Simulation summary

Within r²SCAN+rVV10, a slab model of the tetragonal Hf0.5Zr0.5O2 (001) surface (P42/nmc, free-standing, 6 cation layers) (indexed on a 3.6 × 3.6 × 5.2 Å cell, Hf and Zr in alternate planes, with 1 HF taken up on each face per 26 Å² cell) (remark: not checked against measurements; the film left that phase as it relaxed, and what it became depends on the search) is found to have a mean bond length in cation layer 1 (counted from the surface, mean of both faces) of 2.107 Å, a mean bond length in cation layer 2 (counted from the surface, mean of both faces) of 2.135 Å and a mean bond length in cation layer 3 (counted from the surface, mean of both faces) of 2.139 Å.
Within r²SCAN+rVV10, a vacuum-separated HfO2 (201) slab containing 8 cation planes and constructed from the antipolar orthorhombic structure (space group Pbca) (indexed on a 10.0 × 5.2 × 5.0 Å cell, bare) (remark: not checked against measurements) is found to have a mean bond length in cation layer 1 (counted from the surface, mean of both faces) of 2.049 Å, a mean bond length in cation layer 2 (counted from the surface, mean of both faces) of 2.135 Å, a mean bond length in cation layer 3 (counted from the surface, mean of both faces) of 2.149 Å and a mean bond length in cation layer 4 (counted from the surface, mean of both faces) of 2.133 Å.
Within r²SCAN+rVV10, a vacuum-separated ZrO2 (001) slab containing 5 cation planes and constructed from the antipolar orthorhombic structure (space group Pbca) (indexed on a 10.1 × 5.3 × 5.1 Å cell, bare) (remark: not checked against measurements) is found to have a mean bond length in cation layer 1 (counted from the surface, mean of both faces) of 2.066 Å, a mean bond length in cation layer 2 (counted from the surface, mean of both faces) of 2.149 Å and a mean bond length in cation layer 3 (counted from the surface, mean of both faces) of 2.151 Å.